crystal, symmetry, case, method, result
NaFe(SeO3)2, "P-3m1, #164", -, DFT-r2SCAN, crystal density 3.48 g/cc; energy relative to the most stable decomposition products 51 meV atom⁻¹; crystal binding energy relative to isolated atoms 4.01 eV atom⁻¹
Ti4ON4, "I4/m, #87", -, DFT-PBEsol, E_form -1.99 eV atom⁻¹
CsRbZrTe3, "P21/c, #14", temperature: 300, Boltzmann equation in r2SCAN, "average κ_L (r2SCAN, 300 K) 0.42 W/m·K; 300 K lattice thermal conductivity (LTC) in the lowest-κ direction from r2SCAN Boltzmann transport calculations 0.24 W/m·K; ratio of maximum to minimum directional lattice thermal conductivity at 300 K from the Boltzmann transport equation with the r2SCAN functional 3.25; ⟨Γ/ω⟩ (phonon BTE, r2SCAN, 300 K) 6.19 %; Wigner coherence term as a fraction of the total lattice thermal conductivity at 300 K (r2SCAN, Boltzmann transport) 28.96 %"
RuCu2Al4, "R-3m, #166", -, DFT-PBEsol, E_form -0.38 eV atom⁻¹